DFT results

r2SCAN+D3(BJ) gives Zr3Se5Te (R3) (-4.5% biaxial strain parallel to (0001), zero out-of-plane strain) a density of electronic states g(E) within roughly 0.2 eV on either side of the Fermi level of 0.109 states/eV per atom, a strain energy per atom of 48.11 meV/atom and an average in-plane stress (tensile positive) of -6.782 GPa. DFT-HSE06 gives Mg3BaGe8O20 (Pm) a calculated energy gap of 4.2 eV. DFT-HSE06 predicts that La3PbN2 (I4/mmm) (on the lattice of La3SnN2) has a density of electronic states g(E) within roughly 0.2 eV on either side of the Fermi level of 0.346 states/eV per atom. DFT-r2SCAN gives RuPd2NiSi4 (Pm) a density ρ of 7.360 g/cc, an average nearest-neighbor distance ⟨d_NN⟩ of 2.368 Å, a length of lattice vector a of 8.358 Å, a cell length b of 3.150 Å, a unit-cell parameter c of 8.360 Å and a conventional unit-cell parameter β of 96.17 °. BEEF-vdW predicts that C12H36Cl12O6S6Tc3 (P-1) has a magnetic moment per atom of 0.1 μB/atom. PET-MAD-S 1.6 (machine-learned potential) predicts that WC-type ZrTe (+3% [1-100] uniaxial strain, lateral dimensions fixed) has a strain energy per atom of 8.959 meV/atom and an applied uniaxial stress (σ > 0 for tension) of 3.786 GPa. DFT (LDA) gives CdAs2 (cadmium arsenide) (I4122) ((110) in-plane biaxial strain of +1%) a mean atomic volume of 24 Å^3/atom. DFT-r2SCAN gives Hf4VCN4 (I4mm) a density ρ of 12.30 g/cc, an average nearest-neighbor distance ⟨d_NN⟩ of 2.184 Å, a length of lattice vector a of 3.166 Å, a unit-cell parameter c of 22.44 Å and a V-site bond length averaged over the 6 nearest neighbours of 2.221 Å. DFT-r2SCAN predicts that Lu2ZnSi (lutetium zinc silicide) (P4/mmm) has a formation energy from the elements of -0.5 eV per atom. DFT-PBEsol gives Sc3BiO (scandium bismuth oxide) (Pm-3m) a mean atomic volume of 18 Å^3/atom. PET-OMAD-S (machine-learned potential) predicts that intermetallic Li8Ag (I4/mmm) (remark: without LO-TO splitting) has a highest phonon wavenumber at q = 0 (without LO–TO splitting) of 345 cm⁻¹. HSE06+D3 gives ordered Zr0.5Ti0.5SeS (P2/m) ((100) in-plane biaxial strain of +0.75%) a mean atomic volume of 23 Å^3/atom. DFT-r2SCAN predicts that ordered GaP0.25As0.75 (Amm2) has a polycrystalline shear wave velocity of 3.154 km/s and a Debye temperature from elastic wave velocities of 370.8 K. SCAN predicts that Ca3In2Ge4 (C2/m) has a calculated energy gap of 0.0 eV. MACE-MPA-0 (machine-learned potential) predicts that BeCdHgTe3 (beryllium cadmium mercury telluride) (P3m1) has a bulk modulus B of 40 GPa. DFT-HSE06 gives NaCdF3 (R3c) (-2% uniaxial strain along [11-20]) a calculated energy gap of 5.5 eV.